{"compound": "HfCl4 adsorbed on fluorinated bixbyite Y2O3(111), with 9.3 F per nm²", "system": "coverage 0.52 per nm², intact", "method": "r2SCAN+rVV10", "remark": "one of several forms of this termination", "shortest bond from adsorbate Cl to surface Y [Å]": 2.83, "shortest bond from adsorbate Hf to surface O [Å]": 1.91, "largest change in Hf-Cl bond length on adsorption [Å]": 0.206}